At the DFT (r2SCAN) level, a Ga atom (bonded to 5 O; 3.29 Å from the defect) at interstitial H (charge +1; as a hydroxyl; nearest metals Zn at 2.2 Å, Zn at 2.4 Å, Zn at 2.7 Å, In at 2.7 Å and In at 2.9 Å) in non-crystalline InGaZnO4 (remark: such values missed their lab check; a learned potential made the glass) shows a quadrupole coupling C_Q of ⁷¹Ga of 13.8 MHz and a field-gradient asymmetry η of 0.49.